Calculated properties

* wurtzite indium(III) antimonide, +1% biaxial strain in the (0001) plane: LDA energy relative to the unstrained cell 1.976 meV/atom, mean in-plane stress, positive in tension 0.945 GPa
* chromium mononitride (CrN) (I4/mmm), +2.4% biaxial strain in the (001) plane: MACE-MPA-0 (machine-learned potential) energy relative to the unstrained cell 8.917 meV/atom, mean in-plane stress, positive in tension 6.349 GPa
* Cu2ZnGeTe4 (I-42m), +2.4% biaxial strain in the (001) plane, other dimensions held: LDA energy relative to the unstrained cell 11.42 meV/atom, mean in-plane stress, positive in tension 2.883 GPa
* CoNiSi2 (Pmn21), +2% biaxial strain in the (100) plane: GFN1-xTB (tight binding) energy relative to the unstrained cell 4.955 meV/atom, mean in-plane stress, positive in tension 3.137 GPa
* ordered Ge1.5Si1.5N4 (Cc), +3% biaxial strain in the (010) plane, other dimensions held: GGA-PBE energy relative to the unstrained cell 28.33 meV/atom, mean in-plane stress, positive in tension 12.21 GPa
* Ba2H3NO6 (P-62m), +1.2% biaxial strain in the (0001) plane: SevenNet-0 (machine-learned potential) energy relative to the unstrained cell 1.219 meV/atom, mean in-plane stress, positive in tension 1.151 GPa
* rutile stannic oxide (P42/mnm), +0.75% shear strain between [100] and [001]: LDA (remark: doubtful: it includes the strain energy of another functional's geometry) energy relative to the unstrained cell 0.178 meV/atom
* WRuIr2O8 (Pmmm), -3% biaxial strain in the (001) plane: SevenNet-l3i5 (machine-learned potential) energy relative to the unstrained cell 35.77 meV/atom, mean in-plane stress, positive in tension -18.21 GPa
* Li5SbO5 (C2/m), +1.5% uniaxial strain along [001]: PET-OMat-S (machine-learned potential) energy relative to the unstrained cell 1.247 meV/atom, uniaxial stress, positive in tension 2.650 GPa
* ordered W0.5Mo0.5SSe (Pm), -1% biaxial strain in the (001) plane: PET-OMAD-S+D3(BJ) (machine-learned potential) energy relative to the unstrained cell 3.097 meV/atom, mean in-plane stress, positive in tension -2.865 GPa
* rutile titania, +0.5% biaxial strain in the (001) plane: PET-MAD-S 1.6 (machine-learned potential) energy relative to the unstrained cell 0.572 meV/atom, mean in-plane stress, positive in tension 1.744 GPa
* HfZrCSe (R3m), +2.4% biaxial strain in the (0001) plane: SevenNet-0 (machine-learned potential) energy relative to the unstrained cell 13.96 meV/atom, mean in-plane stress, positive in tension 5.529 GPa